Calculated properties

RuCuO4 (Pnc2) by r2SCAN+U → states at the Fermi level per eV per atom of its element (Cu 3d) 0.27, states at the Fermi level per eV per atom of its element (Ru 4d) 0.72, states at the Fermi level per eV per atom of its element (O 2p) 0.28